First-principles data

We ran r2SCAN molecular dynamics on one impact of a neutral 5 eV O atom on adsorbate-free TiN(100) (incident along the normal, aimed at a point 0.1 Å from the highest Ti atom, on a line that passes 0.10 Å from Ti 0.2 Å below the top and 0.10 Å from N 2.2 Å below the top, slab at 0 K) (remark: not checked against measurements; one trajectory, not a mean) and found that its off-normal exit angle of the reflected O projectile is 9 degrees and its O scattering angle on reflection (0 = undeflected) is 171 degrees.